{"formula": "β-Si3N4(0001) with 6.0 NH2 and 6.0 NH per nm²", "case": "band of the scissor of NH2 bonded to Hf and N (mixed with the scissor of NH2 bonded to Hf and Si; one mode per cell) at the reacting site after the step N-HfCl3* + N2H4 → N-HfCl2(NHNH2)* + HCl (earlier: HfCl4 binds at N-H and loses Cl as HCl), 1.5 nm² cell", "xc": "GGA-PBEsol", "remark": "such values missed their lab check in r2SCAN+rVV10; the product may have lower forms", "harmonic frequency [cm^-1]": 1549}
{"formula": "aqueous-phase reaction of HF2⁻ with Si(OH)3-SiH(SiH3)2 (Si cluster model) that breaks the Si-Si bond", "case": "extra explicit waters: 3, etchant: 1 M, mechanism: associative", "xc": "ωB97M-V/C-PCM//B3LYP-D4", "remark": "this method missed its lab check", "ΔG of the reactant complex vs. separated reactants (25 °C) [kJ mol⁻¹]": 5.5, "relative Gibbs energy of TS1 (Si-F formation, 25 °C, separated reactants taken as zero) [kJ mol⁻¹]": 48.7, "free energy of intermediate 1 (adduct) at 25 °C with respect to the separated reactants [kJ mol⁻¹]": 26.1, "free energy of the second transition state (Si–Si bond breaking) with respect to the isolated reactants at 25 °C [kJ mol⁻¹]": 43.1, "Gibbs free energy change at 25 °C from the separated reactants to the second intermediate, with the bond broken and a new group bonded to the central atom [kJ mol⁻¹]": 8.7, "Gibbs free energy of TS3 (H transfer) relative to the separated reactants at 25 °C [kJ mol⁻¹]": 23.1}
{"formula": "product complex formed when RhF6 is protonolyzed by HN(CH3)2 in the gas phase to Rh(N(CH3)2)F5 and HF", "case": "S = 3/2", "xc": "r2SCAN-D4//ωB97X-D3(BJ)", "remark": "not checked against measurements", "enthalpy at 298 K with respect to the infinitely separated reactants [kJ mol⁻¹]": -233.7}
{"formula": "aqueous cleavage of the Hf-N bond of Hf(NH2)3-NHHf(NH2)3 (a cluster model of a nitrogen-rich nitride of Hf) by OH⁻", "case": "3 extra explicit H2O, [etchant] = 1 M, hydrolysis pathway", "xc": "ωB97M-V/C-PCM//B3LYP-D4", "remark": "this method missed its lab check; the change with temperature is unreliable; the metal has fewer neighbors than in many solids, so may react far more easily than its film; the metal may hold too few waters; ωB97M-V's barriers on metals are below measured ones; forms with a further bridge, which can be much lower, were left out", "log10(k_Eyring/s⁻¹) per bond at 80 °C with 1 mol/L etchant": -1.4}
{"formula": "In-Ga-Zn oxide (amorphous, 1:3:6 metal atomic ratio)", "case": "O atom (bonded to 2 Ga and 1 Zn; 2.73 Å from the defect) at an O vacancy holding one H (charge +1; as H on metal; the missing O was bonded to 2 Ga and 1 Zn; nearest metals Ga at 1.8 Å, Ga at 1.8 Å, Zn at 2.6 Å, Zn at 3.2 Å and Ga at 3.4 Å)", "xc": "r²SCAN", "remark": "not checked against measurements; a learned potential made the glass; without the cell's charged background, about 0.2 eV higher per unit of positive charge; with the core hole its sign may differ", "initial-state O 1s binding energy relative to the average for oxygen in the defect-free film [eV]": 0.11, "initial-state oxygen 1s core-electron binding energy minus that of the same atom without the defect [eV]": 0.30}
{"formula": "hafnon (hafnium(IV) silicate)", "case": "manganese on the hafnium site, charge +1, spin 2, about Cs symmetry, nucleus: Si with 4 O at 1.59 to 1.64 Å, 2.64 Å from the atom with the most spin", "xc": "DD-PBE0 on HSE06 geometries", "remark": "the ground state is unsure; the isotropic part lacks core polarization", "²⁹Si isotropic hyperfine coupling constant [MHz]": -4.37, "b(²⁹Si) (A∥ = a + 2b) [MHz]": -0.83}
{"formula": "amorphous hydrogenated silicon with 10 at.% hydrogen content (simulated as H12Si108)", "case": "reaction Si-Si + HBr → Si-Br + H-Si of one molecule with one Si-Si bond, at one 2.43 Å bond selected for its low-energy transition state, attacked Si coordinated to 4 Si, leaving Si to 4 Si at 94°, 104° and 126° to that bond", "xc": "transition-state theory on r2SCAN+rVV10", "remark": "not checked against measurements; a learned potential made the glass; some cells of the glass have a lower form; no tunnelling or back reaction", "log10 of the number of reactions per bond per second at 400 °C when equilibrated with the gas at 1 bar": 6.6, "log10 of the number of reactions per bond per second at 900 °C when equilibrated with the gas at 1 bar": 6.5}
{"formula": "V_O–H pair near the amorphous Al2O3/β-Ga2O3(-201) heterointerface", "case": "3.1 Å deep in a-Al2O3, measured from interface 1", "xc": "HSE", "remark": "one site in one model; a lower structure may be missing; the passivant doesn't stay bonded at the defect; includes a wider rearrangement of the stack; its depth differs with its charge; not checked against measurements", "binding energy (positive if bound) relative to a free H atom (Fermi level at the VBM of β-Ga2O3) [eV]": 5.34, "binding energy (positive if bound) relative to a free H atom (Fermi level at mid-gap of β-Ga2O3) [eV]": 3.25}
{"formula": "amorphous Al2O3 film between (110)-oriented tungsten electrodes", "case": "W atom (bonded to 9 W at 2.68 to 3.21 Å and 1 Al at 2.78 Å; in the electrode's outer plane) in a stack", "xc": "PBEsol ΔSCF on r2SCAN geometries", "remark": "atoms' shifts narrowly missed their lab check; one small model of the interface; the stack has a lower, rebuilt form", "W 4f7/2 core-electron binding energy (CEBE) from the Fermi level, with one-line calibration to experiment [eV]": 30.89, "W 4f binding energy shift relative to the average peak position in the electrode interior [eV]": -0.25, "initial-state contribution to the W 4f core-level shift relative to the mean line inside the electrode [eV]": -0.10, "screening part of the W 4f XPS chemical shift, measured from the mean peak position inside the electrode [eV]": -0.15}
{"formula": "a free-standing (001) film of 6 cation layers cut from polar orthorhombic (Pca21) ZrO2", "case": "polar axis c, 1×2 cell, with 2 × (OH⁻ added on the positive face and H⁺ added on the negative face), doped with 2 Dy for Zr and 1 O vacancy per 53 Å² cell, dopants in the outermost cation layer at the polarization's negative face", "xc": "r2SCAN on r2SCAN+rVV10 geometries", "remark": "the same calculation in r2SCAN+rVV10 missed its lab check; the doped film is only metastable with the dopants in the middle; includes a rearrangement of a face with the dopants in the middle", "segregation energy per Dy atom from the film center, negative if favored [eV per Dy]": -0.200}
{"formula": "SiO2(101) (α-cristobalite, 4.9 single silanols/nm²)", "case": "band of the Si-O stretch of OH bonded to Hf and Si (one mode per cell) at the reacting site before the step O-HfCl3* + H2Se → O-HfCl2(SeH)* + HCl (earlier: HfCl4 binds at O-H and loses Cl as HCl), cell area 1.6 nm²", "xc": "r2SCAN+rVV10", "remark": "not checked against measurements; less sure, as it couples to atoms that were held", "infrared intensity I⊥ (per cell, field perpendicular to the surface plane) [km/mol]": 49}
{"formula": "Si4O5N2 in the amorphous state", "case": "reaction Si-O + HCl → Si-Cl + H-O of one molecule with one Si-O bond, at a typical Si–O–Si linkage of 167°, breaking bond 1.61 Å, target Si bonded to 2 O and 2 N, leaving O to 2 Si", "xc": "PBE0-D3(BJ) on r2SCAN+rVV10 geometries", "remark": "barely checked against measurements; a learned potential made the glass; probably about 0.2 eV too low, to judge by coupled cluster on molecules; the highest of 2 saddles; a higher saddle may lie on the way", "energy of the activated complex relative to the free gas and the bare glass [eV]": 1.49, "energy barrier relative to the most stable pre-reaction complex at the bond [eV]": 1.02}